{"formula": "Ti5Pt5Ge2Si3", "sg": "Imm2", "case": "V substituting for Ti (site 1 of 3), 1 in 10", "xc": "HSE06", "calculated energy gap between occupied and unoccupied states [eV]": 1.145, "total magnetic moment per cell [Bohr magnetons]": 1, "maximum atom-resolved spin moment [Bohr magnetons]": 1.375}
{"formula": "AgCuHgGeSe4", "sg": "I-4", "case": "In substituting for Hg, 1 in 4", "xc": "r²SCAN", "calculated energy gap between occupied and unoccupied states [eV]": 0.000}
{"formula": "InAl3BAs5", "sg": "R3m, No. 160", "case": "lead incorporated on the indium sublattice (Pb_In), on 1 of 4 sublattice sites", "xc": "PBEsol+D3(BJ)", "remark": "doubtful: the moment doesn't fit the electron count, so bands are partly filled on this k-mesh", "calculated energy gap between occupied and unoccupied states [eV]": 0.000}
{"formula": "Sn3GeSSe7", "sg": "P3m1, No. 156", "case": "neutral selenium vacancy (V_Se) (site 3 of 7), 48-atom simulation cell", "xc": "rVV10", "calculated energy gap between occupied and unoccupied states [eV]": 0.000}
{"formula": "CsCr5Se8", "sg": "C2/m, No. 12", "case": "neutral chromium self-interstitial (Cr_i), 28-atom simulation cell", "xc": "PBEsol", "remark": "doubtful: it relaxed to a cell whose proportions differ from the given one's by over 8%", "calculated energy gap between occupied and unoccupied states [eV]": 0.000}
{"formula": "Al3PAsSb", "sg": "C2221, No. 20", "case": "neutral phosphorus self-interstitial (P_i), 24-atom simulation cell", "xc": "r²SCAN", "calculated energy gap between occupied and unoccupied states [eV]": 0.000}
{"formula": "Sn3Si13", "sg": "Cm, No. 8", "case": "neutral tin vacancy (V_Sn) (site 1 of 3), 32-atom simulation cell", "xc": "optB88-vdW", "calculated energy gap between occupied and unoccupied states [eV]": 0.000}
{"formula": "Fr4IrO4", "sg": "C2/m", "xc": "r²SCAN", "remark": "not the ground state", "calculated energy gap between occupied and unoccupied states [eV]": 0.851}
{"formula": "WSTe", "sg": "P-6m2, No. 187", "case": "neutral tungsten vacancy (V_W) (next to 6 S), 24-atom simulation cell", "xc": "r²SCANh", "remark": "doubtful: the moment doesn't fit the electron count, so bands are partly filled on this k-mesh", "calculated energy gap between occupied and unoccupied states [eV]": 0.000, "total magnetic moment per cell [Bohr magnetons]": 1, "maximum atom-resolved spin moment [Bohr magnetons]": 0.077}
{"formula": "Sr2FeAuO6", "sg": "R-3, No. 148", "case": "lanthanum incorporated on the strontium sublattice (La_Sr), on 1 of 6 sublattice sites", "xc": "optPBE-vdW", "remark": "not the ground state; doubtful: the moment doesn't fit the electron count, so bands are partly filled on this k-mesh", "calculated energy gap between occupied and unoccupied states [eV]": 0.000}
{"formula": "beta-gallium(II) sulfide", "sg": "P63/mmc, No. 194", "case": "silicon incorporated on the sulfur sublattice (Si_S), on 1 of 16 sublattice sites", "xc": "DD-RSH-CAM", "calculated energy gap between occupied and unoccupied states [eV]": 1.135}
{"formula": "La2YLuO6", "sg": "R3, No. 146", "case": "neutral lutetium self-interstitial (Lu_i), 30-atom simulation cell", "xc": "HSE06", "calculated energy gap between occupied and unoccupied states [eV]": 0.000}